Calculated properties

crystal & case & method & remark & areal density of O(film)–Al(electrode) contacts [per nm²] & minimum d(O–Al) across the interface (film O, electrode Al) [Å] & mean interfacial bond length between film O and electrode Al [Å] & areal density of N(film)–Al(electrode) contacts [per nm²] & minimum d(N–Al) across the interface (film N, electrode Al) [Å] & mean interfacial bond length between film N and electrode Al [Å] \\
\hline
a shorted capacitor of polar (Pca21) Hf0.5Zr0.5O2 (001) between RuAl(110) electrodes & 8 cation planes thick, ordered alloy, CsCl-type RuAl strained to fit the film, abrupt single-domain model, polarization counted from cubic fluorite, with 1/2 N added for each outermost cation at its top interface, polarized away from the top interface, at the interface that the polarization points away from & r²SCAN+rVV10 & not checked against measurements & 10.1 & 1.82 & 1.87 & 5.0 & 1.88 & 1.91 \\